First-principles data

Crystal; Symmetry; Case; Functional; Remark; Result
tetragonal perovskite TiPbO3; -; Ta_Ti; r2SCAN with HSE06 band edges; "a further charge may be stable; this method missed its lab check"; "max. stable charge state q 1 e; q_min (lowest stable charge state) 0.00 e"
ZrHfO4; Cmmm, #65; Ti_Zr; r2SCAN with HSE06 band edges; this method missed its lab check; max. stable charge state q 2 e
4H-SiC; P63mc, #186; Er_Si, on the 2a site with 4 C neighbours at a mean 1.88 Å; r2SCAN with HSE06 band edges; this method missed its lab check; "max. stable charge state q 1 e; q_min (lowest stable charge state) -1 e"
monoclinic ZrO2; -; Cu_i; DD-RSH-CAM; "a further charge may be stable; a lower state may be missing; this method missed its lab check"; "max. stable charge state q 3 e; q_min (lowest stable charge state) -1 e"
rhombohedral BaTiO3; R3m; In on Ba's site; DD-RSH-CAM; this method missed its lab check; "max. stable charge state q 1 e; q_min (lowest stable charge state) -1 e"
2H-MoS2; P63/mmc, #194; Sb_Mo; r2SCAN+rVV10 with HSE06 band edges; this method missed its lab check; "max. stable charge state q 0.00 e; q_min (lowest stable charge state) -1 e"
alpha-SnO; P4/nmm, #129; Gd_Sn; DD-RSH-CAM; "a further charge may be stable; this method missed its lab check"; "max. stable charge state q 1 e; q_min (lowest stable charge state) 0.00 e"
2H-WSe2; -; Ag_W; HSE06; -; "max. stable charge state q 1 e; q_min (lowest stable charge state) -2 e"
α-AlF3; R-3c, #167; Zn_Al; HSE06; "a lower state may be missing; a further charge may be stable; not checked against measurements"; "max. stable charge state q 1 e; q_min (lowest stable charge state) -1 e"
Al7GaN8; Cm, #8; Si_i, an ordered alloy; HSE06; "a lower state may be missing; this method missed its lab check"; "max. stable charge state q 4 e; q_min (lowest stable charge state) -2 e"
zircon (ZrSiO4); -; W_i; HSE06; "a lower state may be missing; this method missed its lab check"; max. stable charge state q 6 e
rutile SnO2; P42/mnm; Er on Sn's site; DD-RSH-CAM; "a lower state may be missing; the carriers may be the host's own; a charge may not be stable; a further charge may be stable; this method missed its lab check"; max. stable charge state q 1 e
cubic BAs; -; Sb_B; DD-RSH-CAM; a further charge may be stable; "max. stable charge state q 2 e; q_min (lowest stable charge state) 0.00 e"
GaN; -; Si_i; HSE06; "a further charge may be stable; a lower state may be missing; this method missed its lab check"; "max. stable charge state q 4 e; q_min (lowest stable charge state) 0.00 e"
ferroelectric TaLiO3; -; Cl_i; DD-RSH-CAM; "a lower state may be missing; a further charge may be stable; this method missed its lab check"; "max. stable charge state q 5 e; q_min (lowest stable charge state) -1 e"
rutile TiO2; -; Bi_Ti; DD-RSH-CAM; this method missed its lab check; "max. stable charge state q 1 e; q_min (lowest stable charge state) -1 e"
β-Ga2O3; C2/m, #12; S_O, on the 4i site with 3 Ga neighbours at a mean 1.91 Å; r2SCAN with HSE06 band edges; a further charge may be stable; "max. stable charge state q 6 e; q_min (lowest stable charge state) 0.00 e"
Al7InN8; Cm, #8; Ru_Al, an ordered alloy, on the 4b site with 4 N neighbours at a mean 1.90 Å; HSE06; -; "max. stable charge state q 2 e; q_min (lowest stable charge state) -2 e"
Al7BN8; Cm, #8; Mg_B, an ordered alloy; r2SCAN with HSE06 band edges; "a further charge may be stable; this method missed its lab check"; "max. stable charge state q 0.00 e; q_min (lowest stable charge state) -1 e"
MgO; -; K_i; HSE06; "a lower state may be missing; this method missed its lab check"; "max. stable charge state q 1 e; q_min (lowest stable charge state) 0.00 e"
zinc-blende AlAs; F-43m; Ti on Al's site; r2SCAN with HSE06 band edges; this method missed its lab check; "max. stable charge state q 1 e; q_min (lowest stable charge state) -1 e"
1T-HfS2; P-3m1; Ga on Hf's site; HSE06; not checked against measurements; "max. stable charge state q 1 e; q_min (lowest stable charge state) -1 e"
gamma-InSe; R3m; N on Se's site, on the 3a site with 3 In neighbours at a mean 2.65 Å; DD-RSH-CAM; this method missed its lab check; "max. stable charge state q 0.00 e; q_min (lowest stable charge state) -1 e"
Bi_Se defect in a free-standing 2H-MoSe2 monolayer; -; -; dielectric-dependent range-separated hybrid r2SCAN; -; "upper limit of the stable charge-state range 1 e; q_min (stable charge states) -1 e"
cubic diamond (C); -; F_i; r2SCAN with HSE06 band edges; a lower state may be missing; "max. stable charge state q 1 e; q_min (lowest stable charge state) -1 e"
ferroelectric orthorhombic HfO2; -; Er_Hf; HSE06; not checked against measurements; "max. stable charge state q 1 e; q_min (lowest stable charge state) -1 e"
InAs; -; Pt_i; r2SCAN+rVV10 with HSE06 band edges; "a lower state may be missing; a further charge may be stable; this method missed its lab check"; "max. stable charge state q 1 e; q_min (lowest stable charge state) 0.00 e"
zinc-blende GeSi; -; K_i; r2SCAN with HSE06 band edges; a lower state may be missing; "max. stable charge state q 1 e; q_min (lowest stable charge state) 0.00 e"
GeSi3; P-4m2; Re on Ge's site, an ordered alloy; DD-RSH-CAM; this method missed its lab check; "max. stable charge state q 0.00 e; q_min (lowest stable charge state) -1 e"
α-Al2O3; R-3c; As on Al's site; HSE06; a further charge may be stable; "max. stable charge state q 2 e; q_min (lowest stable charge state) -4 e"
GaInZnO4; R3m, #160; Ag_Zn; DD-RSH-CAM; "a further charge may be stable; this method missed its lab check"; "max. stable charge state q 1 e; q_min (lowest stable charge state) -1 e"
GaAs; -; Cl_i; r2SCAN with HSE06 band edges; a lower state may be missing; "max. stable charge state q 1 e; q_min (lowest stable charge state) -1 e"